Simulation summary

Calculations on manganese telluride [R-3m, no. 166] with GGA-PBEsol yield a density of electronic states g(E) within roughly 0.4 eV on either side of the Fermi level of 0.437 states/eV per atom and a max. atomic spin moment ms of 3.997 μ_B. As measured, MnTe (NiAs type, P63/mmc) has an ordered moment of 5 μB (for Mn).
With r2SCAN meta-GGA, we obtain for IrTl2PO8 [Cmmm, no. 65] a density of electronic states g(E) within roughly 0.4 eV on either side of the Fermi level of 0.158 states/eV per atom, a spin polarisation near the Fermi level of 22.45 % and a max. atomic spin moment ms of 0.870 μ_B.
Calculations on TiW2 [P63/mmc, no. 194] with HSE06 hybrid DFT yield a density of electronic states g(E) within roughly 0.4 eV on either side of the Fermi level of 0.371 states/eV per atom, a modulus of rigidity (Hill average) of 91.94 GPa, a VRH Young's modulus of 243.9 GPa, an elastic stiffness c11 of 388.6 GPa, an elastic stiffness c12 of 163.5 GPa and an elastic stiffness c13 of 160.2 GPa.
Calculations on AuCu3-type LaPd3 with GGA-PBEsol yield a density of electronic states g(E) within roughly 0.4 eV on either side of the Fermi level of 0.316 states/eV per atom.